Formula	System	Functional	Remark	Result
SiO₂ (amorphous, surface OH: 4.1 nm⁻²)	band of the O-H stretch of hydrogen-bonded OH bonded to Si (the lower in wavenumber of 2 such; one mode per cell) at the reacting site before the step O-SiHCl2* + H2O → O-SiHCl(OH)* + HCl (earlier: SiHCl3 binds at O-H and loses Cl as HCl), 1.5 nm² cell	r²SCAN+rVV10	one small patch, and a learned potential made the glass	avg. bond length (stretching bonds) 0.979 angstrom; Cartesian force constant of the bonded pair projected onto the bond axis 40.6 eV/Å²; H-bond length d(H···O) 1.68 angstrom
otherwise H-covered Si(110)	band of the Ge-Si stretch of SiH3 bonded to Ge (mixed with the motion of the slab's own bonds; one mode per cell) at the reacting site after the step SiH4(g) → SiH3* + H* (at two bonded surface atoms (bare Ge and bare Ge)), 1.3 nm² cell	rev-vdW-DF2	the product may have lower forms	avg. bond length (stretching bonds) 2.402 angstrom
β-Si₃N₄(0001) surface terminated with 6.0 NH₂ and 6.0 NH per nm²	band of the symmetric C-H stretch of CH3 bonded to O (one mode per cell) at the reacting site after the step N-H* + Hf(MeCp)2Me(OMe) → N-Hf(MeCp)2(OMe)* + CH4, 1.5 nm² cell	rev-vdW-DF2	the product may have lower forms	avg. bond length (stretching bonds) 1.108 angstrom
hydroxylated monoclinic HfO₂(1̄11) with terminal and bridging OH densities of 2.3 and 2.3 nm⁻² respectively	band of the antisymmetric Hf-O stretch of O bonded to three Hf (mixed with the skeletal bend at Hf bonded to Cl and six O; one mode per cell) at the reacting site before the step O-H* + O-HfCl3* → (O)2HfCl2* + HCl (earlier: HfCl4 binds at O-H and loses Cl as HCl), 1.3 nm² cell	r²SCAN+rVV10	-	avg. bond length (stretching bonds) 2.020 angstrom; Cartesian force constant of the bonded pair projected onto the bond axis 9.9 eV/Å²; weight of the assigned motion in the band 40 %
H–Ge(100)(2×1) with one Ge–H bond per dimer atom	band of the Hf-N stretch of N bonded to two C and Hf (mixed with the rock of CH3 bonded to C; the higher in wavenumber of 2 such; one mode per cell) at the reacting site after the step Ge-H* + Hf(NEtMe)4 → Ge-Hf(NEtMe)3* + HNEtMe, 1.3 nm² cell	GGA-PBEsol	the product may have lower forms	avg. bond length (stretching bonds) 2.009 angstrom